Calculated properties

Ga3F8 (space group C2/c, No. 15), neutral Ga monovacancy
functional: DFT-r2SCAN
change in net spin moment caused by a single vacancy: 1 Bohr magnetons

monoclinic double perovskite Sr2CaMoO6, neutral O monovacancy
functional: DFT-r2SCAN
remark: unsure
change in net spin moment caused by a single vacancy: 0.00 Bohr magnetons